Computed values

With r2SCAN and r2SCAN+rVV10, we obtain for orthorhombic Ba₂InAsS₅ (Cmc2₁, orthorhombic) (remark: has imaginary modes) an ion-clamped dielectric constant of 6.60, a refractive index n of 2.57, a refractive index anisotropy (Δn) of 0.431, a reflectivity below the band gap of 0.193, an electronic polarizability of 36.0 Å³ per formula unit and an ωLO,max of 381 cm-1.